PBEsol run on Bi4Mg4Rb3Cs [I4mm] finished: longitudinal speed of sound in a polycrystal = 2.593 km/s, transverse speed of sound in a polycrystal = 1.511 km/s, elastic Debye temperature = 151.4 K
r2SCAN run on Au4K6BrCl [I4/mmm] (remark: without LO-TO splitting) finished: top optical phonon = 152 cm⁻¹
PBEsol run on TiTaSi4 [C2/m] finished: volume = 14.2 Å³ per atom
PBEsol run on LiYCaS3 [C2/m] finished: shear modulus (Hill average) = 36.97 GPa, Young's modulus (Hill average) = 92.43 GPa, Poisson's ratio (Hill average) = 0.250, longitudinal speed of sound in a polycrystal = 5.947 km/s, transverse speed of sound in a polycrystal = 3.432 km/s